Computed values

## nickel palladium selenide (NiPd2Se6) [C2/m]
r2SCAN+rVV10 results
reflectivity at 450 nm: 55 %
reflectivity at 550 nm: 54 %
reflectivity at 633 nm: 54 %
reflectivity at 650 nm: 53 %

## Y5PTe4 [I4/mmm]
r2SCAN+rVV10 results
reflectivity at 450 nm: 25 %
reflectivity at 550 nm: 20 %
reflectivity at 633 nm: 22 %
reflectivity at 650 nm: 25 %

## PtAg2Ga8 [C2/m]
r²SCAN results
reflectivity at 450 nm: 72 %
reflectivity at 550 nm: 72 %
reflectivity at 633 nm: 71 %
reflectivity at 650 nm: 71 %

## CaCu5-type GdFe5
r²SCAN results
reflectivity at 450 nm: 52 %
reflectivity at 550 nm: 53 %
reflectivity at 633 nm: 54 %
reflectivity at 650 nm: 55 %

## intermetallic Sc5PtCu2 [I4/mcm]
r²SCAN results
reflectivity at 450 nm: 41 %
reflectivity at 550 nm: 51 %
reflectivity at 633 nm: 55 %
reflectivity at 650 nm: 56 %

## Y3As2S [P-3m1]
r²SCAN results
reflectivity at 450 nm: 32 %
reflectivity at 550 nm: 25 %
reflectivity at 633 nm: 23 %
reflectivity at 650 nm: 23 %

## Sc4HfAg3 [P4/mmm]
r²SCAN results
reflectivity at 450 nm: 43 %
reflectivity at 550 nm: 43 %
reflectivity at 633 nm: 53 %
reflectivity at 650 nm: 55 %

## intermetallic SrGa3Al [I4mm]
r²SCAN results
reflectivity at 450 nm: 60 %
reflectivity at 550 nm: 57 %
reflectivity at 633 nm: 58 %
reflectivity at 650 nm: 58 %

## TiTa3Ge2C2 [P3m1]
r²SCAN results
reflectivity at 450 nm: 45 %
reflectivity at 550 nm: 49 %
reflectivity at 633 nm: 51 %
reflectivity at 650 nm: 51 %

## scandium cobalt gallium silicide (Sc3CoGa3Si2) [P-62m]
r²SCAN results
reflectivity at 450 nm: 53 %
reflectivity at 550 nm: 48 %
reflectivity at 633 nm: 51 %
reflectivity at 650 nm: 51 %

## intermetallic Y3RuRh2 [Cmmm]
r²SCAN results
reflectivity at 450 nm: 37 %
reflectivity at 550 nm: 44 %
reflectivity at 633 nm: 51 %
reflectivity at 650 nm: 53 %

## CaAg2Zn [Cmcm]
r²SCAN results
reflectivity at 450 nm: 75 %
reflectivity at 550 nm: 77 %
reflectivity at 633 nm: 80 %
reflectivity at 650 nm: 79 %